Simulation summary

## the reaction WO2Br* → WOBr* + O* on W(110)
rev-vdW-DF2 results
remark: this method puts whole depositions too far uphill
reaction energy (each species adsorbed separately): -0.95 eV

## reaction MoHCp(CO)* → MoH(Cp)* + CO* on Mo(110)
rev-vdW-DF2 results
remark: this method puts whole depositions too far uphill
reaction energy (each species adsorbed separately): 0.61 eV